First-principles data

Task: estimate the r2SCAN result for antisite P on the In sublattice adjacent to O at the P position (P<sub>In</sub>–O<sub>P</sub>) in zinc-blende InP (space group No. 216) (defect charge +3, point group C3v).
Answer: P-O bond distance at the defect in the 64-site cell with one k-point 1.511 Å and total spin moment m<sub>spin</sub> 0 μ_B